DFT results

Task: estimate the r²SCAN result for cubic perovskite strontium metasilicate.
Answer: C$_{11}$ 354 GPa, C$_{12}$ 167 GPa and C$_{44}$ 239 GPa

Task: estimate the r²SCAN result for the palladium rhodium antimonide Pd$_{2}$RhSb [F$\bar{4}$3m, no. 216].
Answer: mean Bader effective charge Q$_{B}$ of Pd -0.17 e, mean Bader effective charge Q$_{B}$ of Rh -0.25 e and mean Bader effective charge Q$_{B}$ of Sb 0.60 e